[DD-PBE0 on HSE06 geometries] diamond cubic Si (Fd-3m), B on Si's site next to Ga on Si's site, charge -1, spin 1/2, about C3v symmetry, nucleus: Si with 3 Si at 2.34 to 2.37 Å and 1 Ga at 2.43 Å, 3.96 Å from the atom with the most spin, mean of 3 alike (remark: probably depends on the cell's size): N↑ − N↓ in the atom's Voronoi cell = 0.018 electrons